Calculated properties

- Lu4N3 in I4/mmm: HSE06 hybrid DFT volume per atom 15.5 Å^3/atom
- Al3Rh2 in P-3m1: HSE06 hybrid DFT volume per atom 15.2 Å^3/atom